## Ca2CdCuO4 (Cmmm)
DFT-r2SCAN results
remark: doubtful: two programs disagree under PBEsol
extinction coefficient at 589 nm: 1.142

## cubic KBaHgSb (P-43m, #215)
TASK results
remark: doubtful
extinction coefficient at 589 nm: 1.245